compound & space group & case & functional & result \\
\hline
C6N12O16 & No. 14 & at 2 GPa & HSE06+D3 & longest center-to-vertex distance in the N coordination polyhedron 1.400 Å; volumetric change -10.10 % \\
C2H5N11O2 & No. 2 & at 1.5 GPa & HSE06+D3 & longest center-to-vertex distance in the N coordination polyhedron 1.347 Å; volumetric change -7.668 % \\
UN2O4Br4 & No. 2 & - & r2SCAN+D3(BJ) & longest center-to-vertex distance in the N coordination polyhedron 1.102 Å \\
C2H7N3O2 & P-1 & at 4 GPa & HSE06+D3 & longest center-to-vertex distance in the N coordination polyhedron 1.440 Å; volumetric change -11.38 % \\
C6H12AgN2O8 & No. 2 & under biaxial strain of -1.2% in the (001) plane & r2SCAN+D3(BJ) & longest center-to-vertex distance in the N coordination polyhedron 1.346 Å; strain perpendicular to the (001) plane 1.442 % \\
C12H9NOS2 & No. 14 & at 2 GPa & HSE06+D3 & longest center-to-vertex distance in the N coordination polyhedron 1.436 Å; volumetric change -11.97 % \\
Ti2NbN3 & No. 71 & - & DFT-r2SCAN & longest center-to-vertex distance in the N coordination polyhedron 2.203 Å \\
GaAl3N2As2 & No. 8 & under biaxial strain of -0.5% in the (010) plane & DFT-r2SCAN & longest center-to-vertex distance in the N coordination polyhedron 2.046 Å; strain perpendicular to the (010) plane 0.315 % \\
ScBN2 & C2/m & +1% uniaxial strain along [100] & DFT-r2SCAN & longest center-to-vertex distance in the N coordination polyhedron 1.564 Å; mean transverse strain ε_trans -0.378 % \\
HfZr3N4 & No. 12 & uniaxial strain ε = -0.75% along [100] & DFT-r2SCAN & longest center-to-vertex distance in the N coordination polyhedron 2.317 Å; mean transverse strain ε_trans 0.216 % \\
Ga5NPAs3 & Cm & at 4 GPa & DFT-HSE06 & longest center-to-vertex distance in the N coordination polyhedron 2.121 Å; volumetric change -3.995 % \\
C38H40Cl6N6O2S2 & No. 2 & - & rVV10 & longest center-to-vertex distance in the N coordination polyhedron 1.469 Å \\
C4H5N3O2 & No. 1 & at 3 GPa & r2SCAN+D3(BJ) & longest center-to-vertex distance in the N coordination polyhedron 1.451 Å; volumetric change -12.36 % \\
C2N4O4Te3 & No. 15 & uniaxial strain ε = +3% along [100] & HSE06+D3 & longest center-to-vertex distance in the N coordination polyhedron 1.897 Å \\
nitrogen & No. 63 & - & HSE06+D3 & longest center-to-vertex distance in the N coordination polyhedron 1.102 Å \\
C7H6N2 & No. 4 & at 2 GPa & HSE06+D3 & longest center-to-vertex distance in the N coordination polyhedron 1.343 Å; volumetric change -11.12 % \\
C4H5N2O3P & No. 14 & at 3 GPa & r2SCAN+D3(BJ) & longest center-to-vertex distance in the N coordination polyhedron 1.341 Å; volumetric change -14.95 % \\
Ga2BN3 & No. 44 & - & DFT-r2SCAN & longest center-to-vertex distance in the N coordination polyhedron 1.940 Å \\
C10H10Cl2HgN6O2 & No. 2 & at 1.5 GPa & HSE06+D3 & longest center-to-vertex distance in the N coordination polyhedron 1.329 Å; volumetric change -9.452 % \\
GaAl6NAs6 & Cm & -1.2% uniaxial strain along [100] & DFT-r2SCAN & longest center-to-vertex distance in the N coordination polyhedron 2.169 Å; mean transverse strain ε_trans 0.379 % \\
C6Al2Cl10N2S4 & No. 2 & - & r2SCAN+D3(BJ) & longest center-to-vertex distance in the N coordination polyhedron 1.339 Å \\
HfZr2N & No. 36 & - & DFT-r2SCAN & longest center-to-vertex distance in the N coordination polyhedron 2.314 Å \\
C14H14N4O4 & No. 2 & - & HSE06+D3 & longest center-to-vertex distance in the N coordination polyhedron 1.415 Å \\
laughing gas & No. 62 & - & HSE06+D3 & longest center-to-vertex distance in the N coordination polyhedron 1.187 Å \\
CBrN & Pmmn & +1.6% biaxial strain in the (010) plane & HSE06+D3 & longest center-to-vertex distance in the N coordination polyhedron 1.157 Å; strain perpendicular to the (010) plane -1.645 % \\
C2H7N3S2 & No. 2 & - & r2SCAN+D3(BJ) & longest center-to-vertex distance in the N coordination polyhedron 1.446 Å \\
C6H8N2O2 & No. 14 & under biaxial strain of +2.4% in the (001) plane & r2SCAN+D3(BJ) & longest center-to-vertex distance in the N coordination polyhedron 1.372 Å \\
C5H4N2O3S2 & No. 2 & at 1 GPa & HSE06+D3 & longest center-to-vertex distance in the N coordination polyhedron 1.023 Å; volumetric change -5.715 % \\
Hf4ZrTiN4O6 & No. 8 & at 2 GPa & DFT-r2SCAN & longest center-to-vertex distance in the N coordination polyhedron 2.204 Å; volumetric change -1.022 % \\
C7H11NO4 & No. 4 & at 2 GPa & r2SCAN+D3(BJ) & longest center-to-vertex distance in the N coordination polyhedron 1.464 Å; volumetric change -8.221 % \\
Ca3YNP2 & No. 71 & uniaxial strain ε = +0.75% along [001] & DFT-r2SCAN & longest center-to-vertex distance in the N coordination polyhedron 2.567 Å; mean transverse strain ε_trans -0.123 % \\
β-Y2NCl3 & C2/m & -1.2% uniaxial strain along [010] & DFT-r2SCAN & longest center-to-vertex distance in the N coordination polyhedron 2.277 Å; mean transverse strain ε_trans 0.434 % \\